compound, symmetry, system, theory, calculated band gap [eV]
HfSnS4, P3m1, under biaxial strain of +2% in the (0001) plane, GW (G0W0 from LDA), 1.88
In2GaAs2Sb, P3m1, in the unit cell of In2GaP2Sb, DFT-PBEsol, 0.00